Calculated properties

KCu₂NbS₄ in No. 40 by HSE06 with spin-orbit coupling -> HSE06 Rashba fraction of the VBM spin texture 0.00 %
PdCu₇ in No. 225 by Meep, on r2SCAN -> contrast of the reticle's dense line/space pattern 94.3 %, mask's best-focus shift between two pitches 12.2 nm
Ba4Zn3Ga5 in P-6m2 by r2SCAN meta-GGA (remark: the magnetic order is undecided) -> maximum on-site magnetic moment 0.05 μ_B, μ0M 0.02 T, Fermi-level spin polarization magnitude 38 %
Fe₂Co₃Ga in No. 164 by r2SCAN meta-GGA -> volume per atom 11.4 Å3/atom
CuSn₂As₃(001) surface in No. 9 by r2SCAN meta-GGA -> surface energy 0.66 J/m²
KBrF4 in I4/mcm by HSE06+D3 -> total magnetic moment per atom 0.00 Bohr magnetons per atom
Fe₂MoAl in No. 225, wavelength: 633, thickness: 10 by r2SCAN, from the optical spectrum -> ωp,intra 4.26 eV
YZr₂N₃ in No. 164 by r2SCAN meta-GGA -> r2SCAN square-wire resistivity ρ (w = 8 nm, T = 300 K) 30.0 micro-ohm cm
BiSbTe₃ in No. 160 by rev-vdW-DF2 -> calculated minimum direct band gap 0.12 eV
Zr₃Au₂Al in No. 227 by r2SCAN meta-GGA -> intrinsic resistivity at 300 K 201.1 micro-ohm cm
ZnInAsTe in R3m by HSEsol (remark: without LO-TO splitting) -> highest phonon wavenumber at q = 0 (without LO–TO splitting) 232 cm⁻¹
half-Heusler TiPdSn(111) surface in No. 216 by r2SCAN+rVV10 -> surface energy 1.85 J/m²
orthorhombic LaGaO₃, temperature: 300 by HSE06 hybrid DFT -> lattice thermal cond. κ_latt ∥ c (T = 300 K, HSE06, Boltzmann eq.) 5.65 W/m·K
ZnIn₂SnP₄ in No. 121 by AMSET without the carriers' screening of phonons (r2SCAN's bands fitted to HSE06's, with spin-orbit coupling) -> relative contribution of polar optical phonons to electron scattering in the pure crystal at 600 K 94 %, n-type power factor anisotropy at 600 K (AMSET, best-axis peak over worst-axis value at the same doping) 1.3, peak n-type thermoelectric power factor S²σ at 600 K along the most favorable axis, from AMSET 11.0 μW/(cm K²), electron conductivity σn at 600 K (10¹⁹ electrons/cm³, AMSET) 487 S/cm, electron mobility at n = 10¹⁹ cm⁻³ and 600 K (AMSET) 304 cm2/V·s
MoCuZn₂ in No. 123 by r2SCAN meta-GGA -> shear elastic modulus 84 GPa, Young modulus 216 GPa
CaCd₂O₃ in No. 63 by r2SCAN meta-GGA -> crystallographic density Dx 5.55 g/cm^3, energy above the convex hull of competing phases 69 meV per atom, cohesive energy per atom 3.97 eV per atom
Co₃B₂ in No. 127, gap: HSE06, wavelength: 248, period: 100, width: 30, height: 150 by an index that was given by hand (remark: with an index that was given by hand) -> 248 nm extinction ratio as a wire-grid polarizer 29.7 dB, wire-grid polarizer transmittance at 248 nm 45 %, Re(ñ) of the film at 248 nm 2.09, imaginary part of the film's refractive index at 248 nm 2.12
La₃ZnRhS₇(202̄1) surface in No. 173 by r2SCAN meta-GGA -> surface energy 0.78 J/m²
Sc₄BS₃(201) surface in No. 65 by r2SCAN meta-GGA -> surface energy 0.83 J/m²
La₂Hf₂O₇ pyrochlore by r2SCAN0 (remark: without LO-TO splitting) -> highest phonon wavenumber at q = 0 (without LO–TO splitting) 777 cm⁻¹ [lab value: highest zone-centre phonon = 755 cm⁻¹ (pyrochlore, powder, highest Raman-active mode, F2g, Raman spectroscopy)]
Nd₂Rh₄Sn₃(110) surface in No. 64 by r2SCAN meta-GGA -> surface energy 1.20 J/m²
Sc₄GeTe₃ in No. 65 by r2SCAN meta-GGA -> crystallographic density Dx 5.39 g/cm^3, energy above the convex hull of competing phases 15 meV per atom, cohesive energy per atom 4.62 eV per atom, electronic DOS g(EF) 0.49 per eV per atom
Cu₂MgSiSeS₃ in No. 31 by HSE06 hybrid DFT -> calculated minimum direct band gap 2.77 eV
Ca₂Ge₃O₈ in No. 12 by r2SCAN+rVV10 -> shear elastic modulus 64 GPa, Young modulus 169 GPa
W₄Mo₅ in No. 139 by r2SCAN, from the optical spectrum -> ωp,intra 7.60 eV
Ag3Au2Sn in Fddd, (012) surface by r2SCAN meta-GGA -> surface energy 0.78 J/m²
LaMg₃Ir in No. 11 by r2SCAN meta-GGA -> shear elastic modulus 20 GPa, Young modulus 53 GPa
Ca₃Al₂Si₂(001) surface in No. 71 by r2SCAN meta-GGA -> work function φ 2.12 eV
MnPt₈ in No. 139 by r2SCAN meta-GGA -> crystallographic density Dx 19.69 g/cm^3, energy above the convex hull of competing phases -3 meV per atom, cohesive energy per atom 5.65 eV per atom, electronic DOS g(EF) 0.87 per eV per atom
AgHg₂InSe₄ in No. 121 by r2SCAN+rVV10 -> calculated Eg 0.00 eV
CdBeTe₂ in No. 122 by r2SCAN meta-GGA -> crystallographic density Dx 5.55 g/cm^3, energy above the convex hull of competing phases 23 meV per atom, cohesive energy per atom 2.85 eV per atom
L12 Mn₃Ir(111) surface by r2SCAN meta-GGA -> surface energy 1.93 J/m²